[RPBE] Mn_Ni substitutional defect at the (111) twin boundary of MnP-type NiSi, boundary loaded with 0.88 solute atoms per nm² (remark: not checked against measurements; the functionals disagree on the sign): E_seg at the most stable site vs. the same site type in bulk NiSi (negative if bound) = -0.08 eV